Computed values

formula & symmetry & system & functional & formation energy [eV per atom] & measured \\
\hline
FeB2 & Pnma & no spin & DFT (r2SCAN) & 0.1 & - \\
Ca2TeI2 & R-3m & - & rev-vdW-DF2 & -1.7 & - \\
MnCoCuSn & F-43m & - & DFT (r2SCAN) & 0.0 & - \\
LuOF & R-3m & - & HSE06+D3 & -4.0 & - \\
AsI3 & Pnma & - & r2SCAN+rVV10 & -0.2 & AsI3 (R-3): formation enthalpy -13.6 kcal/mol, or -0.147 eV/atom (298 K) \\
LuTaO4 & P2/c & - & DFT-PBE & -3.2 & - \\
NaCaF3 & P6_3/mmc & - & hybrid DFT (HSE06) & -3.4 & - \\
KBaTa2O6 & Fm-3m & - & DFT-PBE & -2.8 & - \\
Hf3GeB4 & P-6m2 & - & DFT-PBE & -0.9 & - \\
Li2MnI4 & Cmmm & - & r2SCAN+rVV10 & -1.1 & - \\
UNiBi2 & P4/nmm & - & DFT (r2SCAN) & -0.3 & - \\
LiBO2 & R-3m & - & r2SCANh & -2.3 & LiBO2 (P21/c): formation enthalpy -246.7 kcal/mol, or -2.674 eV/atom (298 K) \\